r2SCAN meta-GGA gives an O vacancy with added 2 H near the interface of SiO2 on the polar faces of 4H-SiC (model 3) (0.8 Å into the amorphous SiO2 from interface 1, the Si face, (0001), of 4H-SiC against SiO2) (remark: one site in one model; not checked against measurements) a binding energy (positive if bound) relative to 2 separate atoms of interstitial H 5.0 Å into the amorphous SiO2 (Fermi level at the VBM of 4H-SiC) of 1.57 eV, a binding energy (positive if bound) relative to 2 separate atoms of interstitial H 5.0 Å into the amorphous SiO2 (Fermi level at mid-gap of 4H-SiC) of 3.33 eV and a binding energy (positive if bound) relative to 2 separate atoms of interstitial H 5.0 Å into the amorphous SiO2 (Fermi level at the CBM of 4H-SiC) of 1.81 eV.